Simulation summary

Formula, Symmetry, System, Theory, Remark, E_f [eV]
Pt2Ni3CuAl6, Amm2, "neutral Al vacancy (next to 6 Al, 4 Ni and 4 Pt), 24-atom cell, from the pure elements", BEEF-vdW, doubtful: it includes the strain energy of another functional's geometry, 1.58
AuSn4Sb3, No. 31, "neutral antisite Sn on the Au sublattice, 32-atom supercell, referenced to the pure elements", r2SCAN, doubtful: it includes the strain energy of another functional's geometry, 1.35
Ba6IrPtAu2, No. 146, "neutral interstitial Pt, 30-atom supercell, referenced to the pure elements", vdW-DF, doubtful: it includes the strain energy of another functional's geometry, -1.62
InGa2Al5N8, No. 25, "neutral vacant Al site (site 4 of 4), 32-atom supercell, referenced to the pure elements", r2SCAN+rVV10, -, 7.82
In5P2Sb3, No. 8, "neutral vacant P site (site 1 of 2), 40-atom supercell, referenced to the pure elements", PBEsol, doubtful, 1.59
Mo3VS5Se3, No. 156, "neutral antisite vanadium on the Mo sublattice (site 2 of 3), 36-atom supercell, referenced to the pure elements", r2SCAN+D3(BJ), -, 0.02
RuCuAl3, No. 107, "neutral antisite Al on the Ru sublattice, 25-atom supercell, referenced to the pure elements", r2SCAN, -, 2.68
NaPdTl2F6, No. 139, "neutral interstitial Pd, 30-atom supercell, referenced to the pure elements", PBEsol, -, 1.66